AlBe3Bi2P [P-6m2] by PBE => near-Fermi-level density of states (DOS, window half-width ≈ 0.2 eV) 0.242 states/eV per atom